cubic CdAgZn2 [Fm-3m] / PBE / density of states within about 0.4 eV of the Fermi level: 0.196 states/eV per atom
tetragonal silicon disulfide / PBE / calculated smallest direct gap: 3.284 eV